First-principles data

At the r2SCAN+rVV10 level, Cr-doped monoclinic Hf0.5Zr0.5O2 (P21/c) with Cr on 6.25% of cation sites and charge-compensating vacancies on 1.56% of O sites (σ = 0, single SQS configuration, Hf15Zr15Cr2O63) (remark: not checked against measurements) shows a mean optical dielectric constant of 4.75.
At the DFT (r2SCAN) level, t-phase ZrO2 (space group P42/nmc) with 9.38 cation% Ti (σ = 0, single SQS configuration, Zr29Ti3O64) (remark: not checked against measurements; the cell is held, and may deform if free) shows a mean optical dielectric constant of 5.15.
According to DFT-LDA, t-phase Hf0.5Zr0.5O2 (space group P42/nmc) with 6.25 cation% Ce (on a (001) polar-phase template at -2% epitaxial strain, in its own energetically favored orientation, one Hf15Zr15Ce2O64 quasirandom configuration) (remark: not checked against measurements) has a mean optical dielectric constant of 5.60.
At the DFT-LDA level, monoclinic (P21/c) HfO2 with Er on 6.25% of the cation sites and compensating vacancies on 1.56% of the O sites (stress-free, one quasi-random Hf30Er2O63 cell) (remark: not checked against measurements) shows a mean optical dielectric constant of 4.90.
At the DFT (PBEsol) level, monoclinic (P21/c) ZrO2 with Si on 6.25% of the cation sites, with the dopants filling adjacent cation planes in turn, normal to the polar phase's c axis (stress-free, Zr30Si2O64 cell) (remark: not checked against measurements) shows a mean optical dielectric constant of 5.14.
At the DFT (r2SCAN) level, Al/V co-substituted ZrO2 (monoclinic, P21/c) with cation fractions of 9.38% and 9.38%, respectively (σ = 0, single SQS configuration, Zr26Al3V3O64) (remark: not checked against measurements) shows a mean optical dielectric constant of 4.95.
At the DFT-LDA level, charge-compensated La/Al co-doped polar orthorhombic HfO2 (Pca2_1) with La on 3.12% and Al on 3.12% of cation sites and vacancies on 1.56% of O sites (σ = 0, single SQS configuration, Hf30LaAlO63) (remark: not checked against measurements) shows a mean optical dielectric constant of 5.13.
At the DFT (PBEsol) level, gadolinium–silicon co-doped tetragonal HfO2 (P42/nmc), on 6.25% and 3.12% of cation sites respectively, with 1.56% of O sites vacant as compensation (σ = 0, single SQS configuration, Hf29Gd2SiO63) (remark: not checked against measurements; the cell is held, and may deform if free) shows a mean optical dielectric constant of 5.07.
According to hybrid DFT (HSE06), polar orthorhombic Hf0.5Zr0.5O2 (space group 29) with cation-site Sc at 12.5% and compensating O vacancies on 3.12% of the O sublattice (σ = 0, single SQS configuration, Hf14Zr14Sc4O62) (remark: not checked against measurements) has a mean optical dielectric constant of 4.45.
At the DFT-LDA level, monoclinic (P21/c) HfO2 with Gd on 3.12% of the cation sites and Nb on 3.12% of the cation sites (stress-free, one quasi-random Hf30GdNbO64 cell) (remark: not checked against measurements) shows a mean optical dielectric constant of 5.04.
According to DFT (PBEsol), the tetragonal P42/nmc phase of ZrO2 in which strontium replaces 6.25% of the cations, filling consecutive cation planes normal to the polar phase's b axis one at a time, and 3.12% of the oxygen atoms are removed for charge balance (no applied stress or strain, modeled with a Zr30Sr2O62 cell) (remark: not checked against measurements) has a mean optical dielectric constant of 5.43.
At the DFT (PBEsol) level, tetragonal P42/nmc HfO2 with Al substituting 6.25% of the cation sites and charge-compensating vacancies on 1.56% of the O sites (on a (111) polar-phase template at 0% epitaxial strain, in its own energetically favored orientation, one Hf30Al2O63 quasirandom configuration) (remark: not checked against measurements; the tetragonal cell is distorted, and is tetragonal only on average) shows a mean optical dielectric constant of 5.01.
At the r2SCAN+rVV10 level, t-phase ZrO2 (space group P42/nmc) with 3.12 cation% Sc and 3.12 cation% Ta (σ = 0, single SQS configuration, Zr30ScTaO64) (remark: not checked against measurements) shows a mean optical dielectric constant of 5.11.
At the DFT (PBEsol) level, polar orthorhombic HfO2 (space group 29) with cation-site Eu at 12.5% and compensating O vacancies on 3.12% of the O sublattice (σ = 0, single SQS configuration, Hf28Eu4O62) (remark: not checked against measurements) shows a mean optical dielectric constant of 5.01.
According to DFT (r2SCAN), monoclinic (P21/c) ZrO2 with La on 6.25% of the cation sites and V on 6.25% of the cation sites (stress-free, one quasi-random Zr28La2V2O64 cell) (remark: not checked against measurements) has a mean optical dielectric constant of 4.97.
At the DFT (PBEsol) level, tetragonal P42/nmc ZrO2 co-doped with Sc on 12.5% of cation sites and F on 6.25% of anion sites (σ = 0, single SQS configuration, Zr28Sc4O60F4) (remark: not checked against measurements; the tetragonal cell is distorted, and is tetragonal only on average) shows a mean optical dielectric constant of 5.31.
At the DFT-LDA level, charge-compensated La/Gd co-doped polar orthorhombic Hf0.5Zr0.5O2 (Pca2_1) with La on 3.12% and Gd on 3.12% of cation sites and vacancies on 1.56% of O sites (σ = 0, single SQS configuration, Hf15Zr15LaGdO63) (remark: not checked against measurements) shows a mean optical dielectric constant of 5.29.
At the DFT (r2SCAN) level, silicon-doped HfO2 in the polar Pca2_1 phase, Si on 6.25% of cation sites (σ = 0, single SQS configuration, Hf30Si2O64) (remark: not checked against measurements) shows a mean optical dielectric constant of 4.61.
According to hybrid DFT (HSE06), Sm-doped monoclinic Hf0.5Zr0.5O2 (P21/c) with Sm on 6.25% of cation sites and charge-compensating vacancies on 1.56% of O sites (σ = 0, single SQS configuration, Hf15Zr15Sm2O63) (remark: not checked against measurements) has a mean optical dielectric constant of 4.33.
At the DFT (r2SCAN) level, charge-compensated Al/Ti co-doped polar orthorhombic ZrO2 (Pca2_1) with Al on 12.5% and Ti on 6.25% of cation sites and vacancies on 3.12% of O sites (σ = 0, single SQS configuration, Zr26Al4Ti2O62) (remark: not checked against measurements) shows a mean optical dielectric constant of 4.81.
According to r2SCAN+rVV10, t-phase ZrO2 (space group P42/nmc) with 6.25 cation% Ce (on a (001) polar-phase template at -1% epitaxial strain, in its own energetically favored orientation, one Zr30Ce2O64 quasirandom configuration) (remark: not checked against measurements) has a mean optical dielectric constant of 5.23.
At the DFT (r2SCAN) level, tetragonal (P42/nmc) Hf0.5Zr0.5O2 with Mg on 3.12% of the cation sites and compensating vacancies on 1.56% of the O sites (clamped to the polar phase's (111) plane at +3% biaxial strain, in its own lowest orientation, one quasi-random Zr16Hf15MgO63 cell) (remark: not checked against measurements; the tetragonal cell is distorted, and is tetragonal only on average) shows a mean optical dielectric constant of 4.76.
At the r2SCAN+rVV10 level, Lu/Nb co-substituted HfO2 (monoclinic, P21/c) with cation fractions of 3.12% and 3.12%, respectively (σ = 0, single SQS configuration, Hf30LuNbO64) (remark: not checked against measurements) shows a mean optical dielectric constant of 4.63.
At the DFT (PBEsol) level, Sc-doped monoclinic HfO2 (P21/c) with Sc on 12.5% of cation sites and charge-compensating vacancies on 3.12% of O sites (σ = 0, single SQS configuration, Hf28Sc4O62) (remark: not checked against measurements) shows a mean optical dielectric constant of 4.87.
According to DFT-LDA, charge-compensated Al/Si co-doped polar orthorhombic HfO2 (Pca2_1) with Al on 12.5% and Si on 6.25% of cation sites and vacancies on 3.12% of O sites (σ = 0, single SQS configuration, Hf26Al4Si2O62) (remark: not checked against measurements) has a mean optical dielectric constant of 4.79.
According to hybrid DFT (HSE06), polar orthorhombic ZrO2 (space group 29) with cation-site Pb at 3.12% and compensating O vacancies on 1.56% of the O sublattice (σ = 0, single SQS configuration, Zr31PbO63) (remark: not checked against measurements) has a mean optical dielectric constant of 4.73.
According to hybrid DFT (HSE06), tetragonal P42/nmc Hf0.5Zr0.5O2 with Pb substituting 9.38% of the cation sites and charge-compensating vacancies on 4.69% of the O sites (σ = 0, single SQS configuration, Zr15Hf14Pb3O61) (remark: not checked against measurements; the tetragonal cell is distorted, and is tetragonal only on average) has a mean optical dielectric constant of 4.66.
According to DFT-LDA, N-substituted m-phase Hf0.5Zr0.5O2 (P21/c) with an anion-site N fraction of 3.12% and a compensating O-vacancy fraction of 1.56% (σ = 0, single SQS configuration, Hf16Zr16O61N2) (remark: not checked against measurements) has a mean optical dielectric constant of 5.22.
According to r2SCAN+rVV10, tetragonal (P42/nmc) ZrO2 with Ti on 12.5% of the cation sites (clamped to the polar phase's (001) plane at -2% biaxial strain, in its own lowest orientation, one quasi-random Zr28Ti4O64 cell) (remark: not checked against measurements) has a mean optical dielectric constant of 5.26.
At the hybrid DFT (HSE06) level, In/Nb co-substituted HfO2 (monoclinic, P21/c) with cation fractions of 12.5% and 12.5%, respectively (σ = 0, single SQS configuration, Hf24In4Nb4O64) (remark: not checked against measurements) shows a mean optical dielectric constant of 4.42.
According to DFT (r2SCAN), tetragonal P42/nmc Hf0.5Zr0.5O2 with Lu substituting 6.25% of the cation sites and charge-compensating vacancies on 1.56% of the O sites (on a (111) polar-phase template at +2% epitaxial strain, in its own energetically favored orientation, one Hf15Zr15Lu2O63 quasirandom configuration) (remark: not checked against measurements; the tetragonal cell is distorted, and is tetragonal only on average) has a mean optical dielectric constant of 4.80.
According to hybrid DFT (HSE06), t-phase HfO2 (space group P42/nmc) with 3.12 cation% Al and 3.12 cation% V (σ = 0, single SQS configuration, Hf30AlVO64) (remark: not checked against measurements; the tetragonal cell is distorted, and is tetragonal only on average) has a mean optical dielectric constant of 4.45.